First-principles data

Compound & Space group & Case & Method & Result \\
\hline
double perovskite La2MgHfO6 & - & temperature: 300 & HSE06 & maximum directional lattice thermal conductivity κ_lat at T = 300 K with the HSE06 hybrid functional 4.15 W/m-K; direction-averaged LTC in the isotopically pure limit at 300 K (phonon BTE at the HSE06 level) 3.77 W/m-K; τ_4ph⁻¹/τ_tot⁻¹ for heat-carrying phonons at T = 300 K (HSE06, Boltzmann equation) 6.0 %; Λ50 at 300 K (phonon BTE, HSE06) 51.9 nm; phonon thermal conductivity along a at 300 K from the BTE with HSE06 force constants 4.15 W/m-K; lattice thermal conductivity along the b axis at 300 K from the Boltzmann transport equation with HSE06 3.27 W/m-K \\
BaLa4Si3O13 & P-6 & - & HSE06 & maximum directional lattice thermal conductivity κ_lat at T = 300 K with the HSE06 hybrid functional 1.84 W/m-K \\
Ba4LuYGa2O10 & P-1 & temperature: 300 & HSE06 & maximum directional lattice thermal conductivity κ_lat at T = 300 K with the HSE06 hybrid functional 2.03 W/m-K; direction-averaged LTC in the isotopically pure limit at 300 K (phonon BTE at the HSE06 level) 1.83 W/m-K; τ_4ph⁻¹/τ_tot⁻¹ for heat-carrying phonons at T = 300 K (HSE06, Boltzmann equation) 12.2 %; Λ50 at 300 K (phonon BTE, HSE06) 32.6 nm; phonon thermal conductivity along a at 300 K from the BTE with HSE06 force constants 1.91 W/m-K; lattice thermal conductivity along the b axis at 300 K from the Boltzmann transport equation with HSE06 2.03 W/m-K \\
TlSrHfTaO6 & P4/nmm & temperature: 300 & HSE06 & maximum directional lattice thermal conductivity κ_lat at T = 300 K with the HSE06 hybrid functional 4.31 W/m-K; direction-averaged LTC in the isotopically pure limit at 300 K (phonon BTE at the HSE06 level) 3.91 W/m-K; τ_4ph⁻¹/τ_tot⁻¹ for heat-carrying phonons at T = 300 K (HSE06, Boltzmann equation) 16.3 %; Λ50 at 300 K (phonon BTE, HSE06) 5.0 nm; phonon thermal conductivity along a at 300 K from the BTE with HSE06 force constants 4.31 W/m-K; lattice thermal conductivity along the b axis at 300 K from the Boltzmann transport equation with HSE06 4.31 W/m-K \\